As measured, TiO2 (anatase, I41/amd) has a band gap of 3.2 eV. With HISS, we obtain for ramsdellite TiO2 a theoretical widest gap near the Fermi level of 4.905 eV and a theoretical gap between filled and empty levels of 4.905 eV.
With r2SCAN, we obtain for NiBa3O4 (R-3c, #167) (remark: doubtful) a theoretical widest gap near the Fermi level of 1.140 eV.